First-principles data

wurtzite ZnO (P6₃mc), substitutional iridium on the zinc site, charge +1, spin 1, about Cs symmetry, nucleus: Zn with 4 O at 1.95 to 1.96 Å, 3.4 Å from the atom with the most spin, mean of 2 alike
functional: r2SCAN on HSE06 geometries
zinc-67 nuclear quadrupole coupling constant (NQCC): 8.77 MHz
∫(ρ↑ − ρ↓) dV over the atom's Voronoi cell: 0.014 electrons